With DFT (PBEsol), we obtain for orthorhombic Eu2Se3S in Imm2, orthorhombic a volume per atom of 25.1 Å^3/atom.
With optB86b-vdW, we obtain for a neutral Sb vacancy in InAl4P4Sb in R3m (40-atom cell) a total magnetic moment per cell of 1.001 μB and a maximum site-projected spin moment of 0.222 μB.
Calculations on a (100) slab of TiSc4As5 (film thickness ~8 Å, {310}-oriented with respect to the parent cubic axes, Mg in place of the outermost Sc) with HSE12s yield a calculated bandgap of 0.00 eV.
With rVV10, we obtain for a nanosheet of orthorhombic WSSe in Pnma, orthorhombic (3 layers thick) a cleavage energy of 0.47 J/m².
Calculations on the (100) surface of Mg2Pd3As2 in C2/m (9.5 Å film) with DFT (PBEsol) yield a work function Φ of 4.56 eV.
With DFT (PBEsol), we obtain for the orthorhombic PdPtMn2 (1 1 0) surface in Pmmm, orthorhombic (6.6 Å thick film) (remark: not the ground state) a calculated bandgap of 0.00 eV.
With r2SCAN meta-GGA, we obtain for the (111) surface of VPd3 in Pm-3m (6.6 Å film) a γ_surf of 1.63 J/m².
With SOGGA, we obtain for monoclinic PtIr2Co3Ti2 in C2/m, monoclinic a N(E) within ~0.4 eV of EF of 1.029 states/eV per atom, a G_VRH of 162.5 GPa, a Hill-averaged Young's modulus of 408.5 GPa, a Poisson's ratio (Voigt–Reuss–Hill average) of 0.257, a polycrystalline longitudinal elastic wave velocity vl of 5.976 km/s and an isotropic aggregate VS of 3.419 km/s.
Calculations on tantalum incorporated on the scandium sublattice (14-fold site) in rhombohedral ZnPd2PtSc4 in R-3m, rhombohedral (sublattice concentration 1/16) with GAM (remark: doubtful: it includes the strain energy of another functional's geometry) yield a substitution energy E_sub of 2.07 eV.
With DFT (PBEsol), we obtain for a neutral Ga vacancy (9-fold site) in Ag6InGa8 in R-3 (30-atom cell) a N(E) within ~0.4 eV of EF of 0.310 states/eV per atom.
Calculations on the rhombohedral Cd4MgTe5 (11-20) surface in R3m, rhombohedral (6.9 Å thick film) with PBEsol+D3 (remark: doubtful: it includes the strain energy of another functional's geometry) yield a γ_surf of 0.47 J/m².
With vdW-DF3-opt2, we obtain for the tetragonal Rh2LaP2 (1 0 0) surface in P4/nmm, tetragonal (12.5 Å thick film) a work function Φ of 4.13 eV.